formula	case	functional	calculated bandgap [eV]
SnPtS4	sheet	DFT-HSE06	2.19